DFT results

Crystal  Space group  System  Theory  Remark  Result
cubic Mo-Al compound Mo₃Al  Pm3̄n, No. 223  Ti_Mo  PBEsol on r²SCAN geometries  not checked against measurements  solution energy (against bulk Ti and bulk Mo) -0.40 eV
an extra Ir atom in amorphous La2O3  -  charge -1, Fermi level at mid-gap, mean over cells' lowest sites  PBEsol on r²SCAN geometries  not checked against measurements; a learned potential made the glass; charge or spin leaves the guest in some cells; an electronic state is unsure; the glass settled further in some cells  solution energy (against bulk Ir) 2.78 eV; solution energy (against a free Ir atom) -5.60 eV
cubic Ru-Ti compound RuTi  Pm3̄m, No. 221  chlorine trapped by the titanium vacancy, Cl coordinated by 8 Ru and 5 Ti, vacancy formation energy included, Cl referenced to Cl₂ gas and removed Ti to elemental Ti  RPBE on rescaled r²SCAN geometries  not checked against measurements  solution energy (without zero-point energy) 4.71 eV; solution energy (with zero-point energy from r2SCAN) 4.73 eV
AuAl2  Fm-3m  Sn on Au's site  optB86b-vdW on r²SCAN geometries  not checked against measurements  solution energy (against bulk Sn and bulk Au) 2.12 eV
hexagonal vanadium disilicide  P6₂22, No. 180  fluorine trapped by the silicon vacancy, F coordinated by 2 V and 4 Si, vacancy formation energy included, F referenced to F₂ gas and removed Si to elemental Si  RPBE on rescaled r²SCAN geometries  not checked against measurements  solution energy (without zero-point energy) 0.89 eV; solution energy (with zero-point energy from r2SCAN) 0.91 eV
orthorhombic iridium monosilicide  Pnma, No. 62  Zr_Si  r2SCAN meta-GGA  not checked against measurements  solution energy (against bulk Zr and bulk Si) 0.81 eV
TiSi  Pnma  Sb on Ti's site  RPBE on r²SCAN geometries  not checked against measurements  solution energy (against bulk Sb and bulk Ti) 4.78 eV
manganese interstitial in amorphous HfSiO₄  -  charge state 0, averaged over the lowest-energy site in each cell  DD-PBE0 on r²SCAN geometries  not checked against measurements; a learned potential made the glass  solution energy (against a free Mn atom) -1.72 eV